DFT results

We ran PBE0-D3(BJ)/SMD//B3LYP-D4 on acid hydrolysis of the Si–F bond in Si(OH)F₂-F by aqueous H₃O⁺ (1 M etchant, 3 more waters treated explicitly, associative channel) (remark: this method missed its lab check; the change with temperature is unreliable; probably too high, as the hydronium must stay beside the bond) and found that its log10 of the Eyring rate per bond in s⁻¹ (80 °C, 1 mol/L of etchant) is -0.1 and its log10 of the Eyring rate per bond in s⁻¹ (160 °C, 1 mol/L of etchant) is 0.3. We ran ωB97M-V/C-PCM//B3LYP-D4 on the aqueous cleavage of the Si-Si bond of SiH-Si under the dimer of a nine-atom cage cut from Si(100) and capped with H (a cluster model of silicon) by water (direct reaction in pure water with 3 more waters included explicitly, no intermediate adduct) (remark: this method missed its lab check; the change with temperature is unreliable) and found that its log10 of the Eyring rate per bond in s⁻¹ (80 °C, in pure water) is -9.5 and its log10 of the Eyring rate per bond in s⁻¹ (160 °C, in pure water) is -7.0. When NH₃-mediated Al–N bond hydrolysis in Al(OH)₂(H₂O)–NHAl(OH)₂(H₂O) (AlN cluster model) in water (with 3 extra water molecules treated explicitly, 1 mol L⁻¹ etchant, via hydrolysis) is calculated with ωB97M-V/C-PCM//B3LYP-D4 (remark: this method missed its lab check; the change with temperature is unreliable; the metal has fewer neighbors than in many solids, so may react far more easily than its film; the metal may hold too few waters; ωB97M-V's barriers on metals are below measured ones; forms with a further bridge, which can be much lower, were left out), the log10 of the Eyring rate per bond in s⁻¹ (80 °C, 1 mol/L of etchant) is 6.3. When the breaking of the Ga-O bond in a cluster model of Ga₂O₃, GaF₂(H₂O)-OGa(OH)₂(H₂O), on reaction with HCl in the aqueous phase (pathway with the new ligand coordinating to the metal first, 3 additional explicit waters, preformed etchant complex at 1 mol/L) is calculated with LC-ωPBE-D3(BJ)/SMD//B3LYP-D4 (remark: this method missed its lab check; the change with temperature is unreliable; the metal has fewer neighbors than in many solids, so may react far more easily than its film; the metal may hold too few waters; ωB97M-V's barriers on metals are below measured ones; forms with a further bridge, which can be much lower, were left out), the log10 of the Eyring rate per bond in s⁻¹ (80 °C, 1 mol/L of preassociated etchant) is 6.6. We ran PBE0-D3(BJ)/SMD//B3LYP-D4 on the aqueous cleavage of the Si-O bond of SiF3-OSO2OH (a cluster model of SiO2 in sulfuric acid) by H3PO4 (3 further explicit waters, etchant at 1 mol/L, associative path) (remark: this method missed its lab check; the change with temperature is unreliable) and found that its log10 of the Eyring rate per bond in s⁻¹ (80 °C, 1 mol/L of etchant) is 7.6 and its log10 of the Eyring rate per bond in s⁻¹ (160 °C, 1 mol/L of etchant) is 8.8. We ran LC-ωPBE-D3(BJ)/SMD//B3LYP-D4 on the aqueous-phase scission of the Si–Si bond in SiH₃-SiH₃ (a molecular model of silicon) by H₃PO₄ (direct reaction in 1 M etchant without forming an adduct, 3 extra explicit solvent waters) (remark: this method missed its lab check; the change with temperature is unreliable) and found that its log10 of the Eyring rate per bond in s⁻¹ (80 °C, 1 mol/L of etchant) is -9.7 and its log10 of the Eyring rate per bond in s⁻¹ (160 °C, 1 mol/L of etchant) is -7.2. We ran r²SCAN-D4/SMD//B3LYP-D4 on the aqueous cleavage of the Si-O bond of SiF3-OSiH3 (a cluster model of SiO2) by acid hydrolysis with H3O⁺ (3 further explicit waters, etchant at 1 mol/L, associative path) (remark: this method missed its lab check; the change with temperature is unreliable; probably too high, as the hydronium must stay beside the bond) and found that its log10 of the Eyring rate per bond in s⁻¹ (80 °C, 1 mol/L of etchant) is 2.3 and its log10 of the Eyring rate per bond in s⁻¹ (160 °C, 1 mol/L of etchant) is 2.4. We ran PBE0-D3(BJ)/SMD//B3LYP-D4 on the aqueous cleavage of the In-P bond of In(OH)2(H2O)-PH2 (a cluster model of InP) by water (no further explicit waters, etchant at 1 mol/L, hydrolysis) (remark: this method missed its lab check; the change with temperature is unreliable; a lower path may exist; the metal has fewer neighbors than in many solids, so may react far more easily than its film; the metal may hold too few waters; ωB97M-V's barriers on metals are below measured ones) and found that its log10 of the Eyring rate per bond in s⁻¹ (80 °C, in pure water) is -6.5 and its log10 of the Eyring rate per bond in s⁻¹ (160 °C, in pure water) is -3.8. When the aqueous cleavage of the Sn-O bond of Sn(OH)3-OIn(OH)2(H2O) (a cluster model of an oxide of In, Ga, Zn or Sn, such as IGZO or ITO) by OH⁻ (with 3 extra water molecules treated explicitly, 1 mol L⁻¹ etchant, via hydrolysis) is calculated with ωB97M-V/C-PCM//B3LYP-D4 (remark: this method missed its lab check; the change with temperature is unreliable; the metal has fewer neighbors than in many solids, so may react far more easily than its film; the metal may hold too few waters; ωB97M-V's barriers on metals are below measured ones; forms with a further bridge, which can be much lower, were left out), the log10 of the Eyring rate per bond in s⁻¹ (80 °C, 1 mol/L of etchant) is 5.7. We ran r²SCAN-D4/SMD//B3LYP-D4 on the aqueous cleavage of the Si-Si bond of Si(OSiH3)(SiH3)(OH)-SiH3 (a cluster model of silicon with oxygen) by OH⁻ (1 M etchant, 3 more waters treated explicitly, associative channel) (remark: this method missed its lab check; the change with temperature is unreliable) and found that its log10 of the Eyring rate per bond in s⁻¹ (80 °C, 1 mol/L of etchant) is 5.8. We ran PBE0-D3(BJ)/SMD//B3LYP-D4 on the aqueous cleavage of the Zn-O bond of Zn(OH)(H2O)2-OIn(OH)2(H2O) (a cluster model of an oxide of In, Ga, Zn or Sn, such as IGZO or ITO) by acid hydrolysis with H3O⁺ (with 3 extra water molecules treated explicitly, 1 mol L⁻¹ etchant, via hydrolysis) (remark: this method missed its lab check; the change with temperature is unreliable; the metal has fewer neighbors than in many solids, so may react far more easily than its film; the metal may hold too few waters; ωB97M-V's barriers on metals are below measured ones; forms with a further bridge, which can be much lower, were left out) and found that its log10 of the Eyring rate per bond in s⁻¹ (80 °C, 1 mol/L of etchant) is 8.7 and its log10 of the Eyring rate per bond in s⁻¹ (160 °C, 1 mol/L of etchant) is 9.3. When breaking of the Si–O bond in the SiO₂ model compound Si(OH)F₂-OSiH₃ by HF combined with H₃PO₄ under aqueous conditions (3 additional explicit water molecules, 1 M preassociated etchant, associative pathway) is calculated with ωB97M-V/C-PCM//B3LYP-D4 (remark: this method missed its lab check; the change with temperature is unreliable), the log10 of the Eyring rate per bond in s⁻¹ (80 °C, 1 mol/L of preassociated etchant) is 2.1 and the log10 of the Eyring rate per bond in s⁻¹ (160 °C, 1 mol/L of preassociated etchant) is 2.2. When the aqueous oxidation of the Ge-H bond of GeH(GeH3)2-H (a cluster model of germanium) by H2O2 with F⁻ (3 additional explicit water molecules, 1 M preassociated etchant, single-step oxidation) is calculated with r²SCAN-D4/SMD//B3LYP-D4 (remark: this method missed its lab check; the change with temperature is unreliable; B3LYP-D4 and ωB97M-V disagree, so the saddle may be misplaced; ωB97M-V's barriers for Ge and SiGe are far above those from measured etch rates), the log10 of the Eyring rate per bond in s⁻¹ (80 °C, 1 mol/L of preassociated etchant) is -2.0. When H₃O⁺-mediated hydrolytic rupture of the Hf–N bond of the oxidized hafnium nitride surface model Hf(OH)₃-NH₂ in aqueous acid (with 3 extra water molecules treated explicitly, 1 mol L⁻¹ etchant, via hydrolysis) is calculated with r²SCAN-D4/SMD//B3LYP-D4 (remark: this method missed its lab check; the change with temperature is unreliable; the metal has fewer neighbors than in many solids, so may react far more easily than its film; the metal may hold too few waters; ωB97M-V's barriers on metals are below measured ones), the log10 of the Eyring rate per bond in s⁻¹ (80 °C, 1 mol/L of etchant) is 6.1 and the log10 of the Eyring rate per bond in s⁻¹ (160 °C, 1 mol/L of etchant) is 7.4. When F⁻-promoted Si–O bond hydrolysis of the SiO₂ cluster model Si(OH)₂F-OSi(OH)₃ in water (1 M etchant, 3 more waters treated explicitly, associative channel) is calculated with LC-ωPBE-D3(BJ)/SMD//B3LYP-D4 (remark: this method missed its lab check; the change with temperature is unreliable), the log10 of the Eyring rate per bond in s⁻¹ (80 °C, 1 mol/L of etchant) is 3.4. We ran ωB97M-V/C-PCM//B3LYP-D4 on the aqueous cleavage of the Si-N bond of SiF3-NHSiH3 (a cluster model of silicon nitride) by water (helped by NH4⁺) (1 M etchant, 3 more waters treated explicitly, associative channel) (remark: this method missed its lab check; the change with temperature is unreliable; ωB97M-V's Si-N barriers are far below those from measured etch rates) and found that its log10 of the Eyring rate per bond in s⁻¹ (80 °C, 1 mol/L of etchant) is 4.4. We ran r²SCAN-D4/SMD//B3LYP-D4 on Si-O bond breaking by H2O in the water-solvated Si(OSiH₃)₂(OCH₃)-OSiH₃ cluster model of SiO₂ (3 additional explicit water molecules, pure water, associative mechanism) (remark: this method missed its lab check; the change with temperature is unreliable) and found that its log10 of the Eyring rate per bond in s⁻¹ (80 °C, in pure water) is 0.4 and its log10 of the Eyring rate per bond in s⁻¹ (160 °C, in pure water) is 0.8. We ran r²SCAN-D4/SMD//B3LYP-D4 on the aqueous cleavage of the Ge-O bond of Ge(OH)2F-OGe(OH)3 (a cluster model of GeO2) by HF2⁻ (3 further explicit waters, etchant at 1 mol/L, associative path) (remark: this method missed its lab check; the change with temperature is unreliable) and found that its log10 of the Eyring rate per bond in s⁻¹ (80 °C, 1 mol/L of etchant) is 8.5. When the aqueous cleavage of the Si-O bond of Si(CH3)2(CH2OC(O)(C(CH3)(=CH2)))-OCH2CH3 by acid hydrolysis with H3O⁺ (1 M etchant, 3 more waters treated explicitly, associative channel) is calculated with ωB97M-V/C-PCM//B3LYP-D4 (remark: this method missed its lab check; the change with temperature is unreliable), the log10 of the Eyring rate per bond in s⁻¹ (80 °C, 1 mol/L of etchant) is 1.4 and the log10 of the Eyring rate per bond in s⁻¹ (160 °C, 1 mol/L of etchant) is 1.7. When Ge–Ge oxidation in GeH₂F–GeH₃ (Ge cluster model) by CH3CO3H(aq) (1 M etchant, +3 explicit H2O, multi-step oxidation) is calculated with PBE0-D3(BJ)/SMD//B3LYP-D4 (remark: this method missed its lab check; the change with temperature is unreliable; ωB97M-V's barriers for Ge and SiGe are far above those from measured etch rates), the log10 of the Eyring rate per bond in s⁻¹ (80 °C, 1 mol/L of etchant) is -4.5. When the aqueous cleavage of the Si-O bond of SiF3-OB(OH)2 (a cluster model of borosilicate glass) by water (3 further explicit waters, in pure water, associative path) is calculated with PBE0-D3(BJ)/SMD//B3LYP-D4 (remark: this method missed its lab check; the change with temperature is unreliable), the log10 of the Eyring rate per bond in s⁻¹ (80 °C, in pure water) is 7.0 and the log10 of the Eyring rate per bond in s⁻¹ (160 °C, in pure water) is 6.8. When the aqueous cleavage of the Sn-O bond of Sn(CH3)(OH)2-OSn(OH)2CH3 (a cluster model of a tin-oxo resist) by HF2⁻ with NH4⁺ (pathway with the new ligand coordinating to the metal first, 3 additional explicit waters, preformed etchant complex at 1 mol/L) is calculated with ωB97M-V/C-PCM//B3LYP-D4 (remark: this method missed its lab check; the change with temperature is unreliable; the metal has fewer neighbors than in many solids, so may react far more easily than its film; the metal may hold too few waters; ωB97M-V's barriers on metals are below measured ones; forms with a further bridge, which can be much lower, were left out), the log10 of the Eyring rate per bond in s⁻¹ (80 °C, 1 mol/L of preassociated etchant) is 6.3. We ran ωB97M-V/C-PCM//B3LYP-D4 on the aqueous cleavage of the Ga-N bond of [Ga(OH)3-NH2]⁻ (a cluster model of GaN in an alkali) by HF (3 further explicit waters, etchant at 1 mol/L, a path on which the metal first binds the new group) (remark: this method missed its lab check; the change with temperature is unreliable; the metal has fewer neighbors than in many solids, so may react far more easily than its film; the metal may hold too few waters; ωB97M-V's barriers on metals are below measured ones) and found that its log10 of the Eyring rate per bond in s⁻¹ (80 °C, 1 mol/L of etchant) is 11.4. We ran DLPNO-CCSD(T)/CBS//B3LYP-D4 plus ωB97M-V/SMD solvation on the Si-C bond-breaking step in wet etching of low-k SiCOH (modeled by the Si(OH)F₂-CH₃ cluster) by aqueous HF₂⁻ (1 M etchant, 3 more waters treated explicitly, associative channel) (remark: this method missed its lab check; the change with temperature is unreliable; B3LYP-D4 and ωB97M-V disagree, so the saddle may be misplaced) and found that its log10 of the Eyring rate per bond in s⁻¹ (80 °C, 1 mol/L of etchant) is -7.7. We ran LC-ωPBE-D3(BJ)/SMD//B3LYP-D4 on the aqueous cleavage of the Ge-H bond of Ge(SiH3)3-H (a cluster model of SiGe) by HF (3 further explicit waters, etchant at 1 mol/L, direct path with no adduct) (remark: this method missed its lab check; the change with temperature is unreliable; ωB97M-V's barriers for Ge and SiGe are far above those from measured etch rates) and found that its log10 of the Eyring rate per bond in s⁻¹ (80 °C, 1 mol/L of etchant) is -10.7. We ran PBE0-D3(BJ)/SMD//B3LYP-D4 on Si–C bond cleavage in the SiC or SiCO cluster model Si(OH)₃-CH₂Si(OH)₃ by OH⁻ in aqueous solution (1 M etchant, 3 more waters treated explicitly, associative channel) (remark: this method missed its lab check; the change with temperature is unreliable) and found that its log10 of the Eyring rate per bond in s⁻¹ (80 °C, 1 mol/L of etchant) is -3.0. When Ge-H oxidation of GeH(GeH₃)₂-H (Ge cluster model) by H₂SO₅(aq) (3 additional explicit water molecules, 1 M preassociated etchant, single-step oxidation) is calculated with ωB97M-V/C-PCM//B3LYP-D4 (remark: this method missed its lab check; the change with temperature is unreliable; B3LYP-D4 and ωB97M-V disagree, so the saddle may be misplaced; probably too high, as this functional overestimates saddles with a long O-O bond; ωB97M-V's barriers for Ge and SiGe are far above those from measured etch rates), the log10 of the Eyring rate per bond in s⁻¹ (80 °C, 1 mol/L of preassociated etchant) is -10.8 and the log10 of the Eyring rate per bond in s⁻¹ (130 °C, 1 mol/L of preassociated etchant) is -8.9. When the HF pathway for Si–N cleavage of the SiO_xN_y model cluster Si(OSiH₃)₂(OH)-NHSiH₃ in water (1 M etchant, 3 more waters treated explicitly, associative channel) is calculated with LC-ωPBE-D3(BJ)/SMD//B3LYP-D4 (remark: this method missed its lab check; the change with temperature is unreliable; ωB97M-V's Si-N barriers are far below those from measured etch rates), the log10 of the Eyring rate per bond in s⁻¹ (80 °C, 1 mol/L of etchant) is 2.9. We ran r²SCAN-D4/SMD//B3LYP-D4 on Si-N bond breaking by H2O in the water-solvated Si(CH₃)(NH₂)₂-NHSiH₃ cluster model of SiCN (3 additional explicit water molecules, pure water, associative mechanism) (remark: this method missed its lab check; the change with temperature is unreliable; ωB97M-V's Si-N barriers are far below those from measured etch rates) and found that its log10 of the Eyring rate per bond in s⁻¹ (80 °C, in pure water) is 1.8 and its log10 of the Eyring rate per bond in s⁻¹ (160 °C, in pure water) is 2.2. When the aqueous etch step in which acetic acid breaks the Al-O bond of the Al₂O₃ model cluster Al(OH)₂(H₂O)-OAl(OH)₂(H₂O) (microsolvated by 3 extra waters, 1 mol/L etchant, metal binds the entering ligand first) is calculated with LC-ωPBE-D3(BJ)/SMD//B3LYP-D4 (remark: this method missed its lab check; the change with temperature is unreliable; the metal has fewer neighbors than in many solids, so may react far more easily than its film; the metal may hold too few waters; ωB97M-V's barriers on metals are below measured ones; forms with a further bridge, which can be much lower, were left out), the log10 of the Eyring rate per bond in s⁻¹ (80 °C, 1 mol/L of etchant) is 4.6. We ran PBE0-D3(BJ)/SMD//B3LYP-D4 on Ge–Sn bond oxidation in GeH₂(OH)-SnH₃ (GeSn model cluster) by aqueous HO₂⁻ (etchant conc. 1 M, single-step oxidation, 3 added explicit H₂O) (remark: this method missed its lab check; the change with temperature is unreliable) and found that its log10 of the Eyring rate per bond in s⁻¹ (80 °C, 1 mol/L of etchant) is 3.3. We ran PBE0-D3(BJ)/SMD//B3LYP-D4 on the breaking of the Ge-Sn bond in a cluster model of GeSn, Ge(OH)₃-SnH₃, on reaction with HF in the aqueous phase (1 M etchant, 3 more waters treated explicitly, associative channel) (remark: this method missed its lab check; the change with temperature is unreliable) and found that its log10 of the Eyring rate per bond in s⁻¹ (80 °C, 1 mol/L of etchant) is -7.5.